{"compound": "LuCuSi (lutetium copper silicide)", "space_group": "P63mc", "system": "+1% (0001) biaxial strain", "method": "DFT (r2SCAN)", "electronic DOS in a window of about ±0.2 eV centered on the Fermi energy [states/eV per atom]": 0.153, "energy relative to the unstrained structure [meV per atom]": 1.826, "average in-plane stress (tensile positive) [GPa]": 1.761}
{"compound": "Ba2CN2Cl2", "space_group": "C2/m", "method": "WC", "remark": "doubtful: it includes the strain energy of another functional's geometry", "heat of formation [eV per atom]": -1.6}
{"compound": "ZrTaNbRu3 intermetallic", "space_group": "P4mm", "method": "PBEsol+DMFT", "largest long-lived d-shell local moment in the paramagnetic state [μ_B]": 0.152, "maximum equal-time d-shell moment [μ_B]": 1.722, "mass enhancement m*/m": 1.131}
{"compound": "AlPbO3 (aluminum lead oxide)", "space_group": "P-31m", "method": "MS-B86bl", "V/N [Å3/atom]": 15}
{"compound": "rhombohedral bismuth iron oxide", "space_group": "R3c", "method": "PET-OMat-S (machine-learned potential)", "remark": "without LO-TO splitting", "ω_max(Γ) [cm⁻¹]": 621, "experiment": "highest zone-centre phonon 598.84 cm⁻¹ (R3c, E mode, highest Raman-active mode)"}
{"compound": "CrB-type scandium monosilicide", "system": "uniaxially strained by -3% along [010], zero transverse strain", "method": "DFT-PBEsol", "remark": "without LO-TO splitting", "ω_max(Γ) [cm⁻¹]": 418}
{"compound": "Pd2PtCu intermetallic", "space_group": "P4/mmm", "system": "keeping the Pd2PtAu lattice", "method": "DFT-PBEsol", "wavenumber of the lowest-lying optical phonon at the Brillouin zone centre (negative if imaginary) [cm⁻¹]": 80.31}
{"compound": "AuAl2S3I", "space_group": "Cm", "method": "DFT-PBEsol", "wavenumber of the lowest-lying optical phonon at the Brillouin zone centre (negative if imaginary) [cm⁻¹]": -33.64}